Computed values

- 3C-SiC (F-43m) with Bi on 3.7% of the C sites (1.8×10²¹ cm⁻³), periodic array of neutral dopants, at the undoped r2SCAN lattice, no spin-orbit coupling: HSE06 on r²SCAN geometries (remark: not checked against measurements; the valence band edge is ill-defined) calculated mean energy of the Bi p level in the gap (above the valence band edge) 0.71 eV, calculated bottom of the Bi p level in the gap (above the valence band edge) 0.57 eV, calculated top of the Bi p level in the gap (above the valence band edge) 0.81 eV, filling of the Bi p level in the gap 100 %, share on Bi of the Bi p level in the gap 31 %